Calculated properties

| Crystal | Space group | Case | Theory | Remark | Result |
|---|---|---|---|---|---|
| AlB2-type scandium diboride | P6/mmm | Sr-for-Sc substitution (Sr_Sc), 1 in 8 | r2SCAN meta-GGA | - | density of states within about 0.4 eV of the Fermi level 0.283 states/eV per atom |
| tetragonal Rh4 Sc1(110) surface | I4/m | 12.9 Å film | SCAN+rVV10 | - | work function 4.80 eV |
| monoclinic tetraboron carbide | Cm | Ge-for-C substitution (Ge_C) (site 1 of 3), 1 in 12 | DFT (PBEsol) | doubtful: the cell isn't fully relaxed | substitution energy 2.13 eV |
| CaRuNiGa2 | I-4m2 | (100) surface, 8.3 Å film | DFT-LDA | - | density of states within about 0.2 eV of the Fermi level 0.565 states/eV per atom |
| Sr4Mg3Zn2 | C2/m | - | r2SCAN+rVV10 | - | computed band gap 0.00 eV |
| Bi3SeS3 | P21/m | - | HSEsol | doubtful | density of states within about 0.4 eV of the Fermi level 0.193 states/eV per atom |
| tetragonal C1 Si7(100) surface | I-42m | 10.3 Å film | TASK | - | electron affinity 4.43 eV |
| Y3Ir | Pnma | (010) surface, 9.2 Å film | PET-OMat-S (machine-learned potential) | - | surface energy 0.72 J/m2 |